Q: What does GGA-PBEsol give for rutile TiO₂ codoped with 1 Bi_Ti and 1 F_O per 16 f.u. (lowest-energy configuration found, relaxed to zero stress, space group P1, ideal rutile axes with a ≤ b, single domain at 0 K and constant strain) (remark: the same calculation in r2SCAN+rVV10 missed its lab check; the rutile cell can't hold a distortion that may lower it; a very soft mode makes the permittivity uncertain along one axis; functionals disagree on whether it's polar; the cell is polar, so this may be a frozen ferroelectric's response; undoped rutile TiO2 comes out much too soft)?
A: The min. principal dielectric constant (static) is 38.5, the intermediate principal value of the static permittivity tensor is 280 and the largest principal component of the total (electronic + ionic) static dielectric tensor is 394.